First-principles data

Zn₂OS (space group I4̄2d) by r²SCAN → volume 15.2 Å³/atom
KAgReBrCl₅ (space group P1) by GGA-PBEsol → volume 28.2 Å³/atom
BaAgGaGe₂ (space group I4̄m2) by GGA-PBEsol → volume 22.3 Å³/atom
BaSr₃IrS₆ (space group R3̄c) by r²SCAN → volume 24.8 Å³/atom
KMgSbBr₅Cl (space group P1) by GGA-PBEsol → volume 33.3 Å³/atom
In3Ga2SbAs4 (space group Cm) by r²SCAN → volume 27.3 Å³/atom
Cd₂HgTe₃ (space group Imm2) by HSE06 → volume 35.3 Å³/atom
MgLaGa₂Al (space group I4̄m2) by GGA-PBEsol → volume 20.9 Å³/atom
La₄BiP₂Te (space group P2/m) by HSE12s → volume 31.1 Å³/atom
HfTiPt₂Se₆Te₂ (space group P1) by rVV10 (remark: doubtful: it relaxed to a cell whose proportions differ from the given one's by over 8%) → volume 25.1 Å³/atom
Bi₅SbSe₃Te₆ (space group Cm) by r²SCAN+D3(BJ) → volume 32.9 Å³/atom
Ca₂Pt₂SiGe₅ (space group Amm2) by MACE-MPA-0 (machine-learned potential) → volume 20.0 Å³/atom